First-principles data

Sc-terminated ScSi(010) with subsurface interstitial C (with c < a < b, 1.7 carbon atoms per square nanometre, lowest-energy site from 2.15 to 4.3 Å beneath the surface) was studied in rev-vdW-DF2 (remark: run without spin, though it may be magnetic), where its z(C) − z(top atoms of clean surface) equals -3.16 angstrom, its closest carbon–silicon contact distance equals 2.01 angstrom, its closest carbon–scandium contact distance equals 2.17 angstrom and its Bader charge of the carbon atom equals -2.11 e.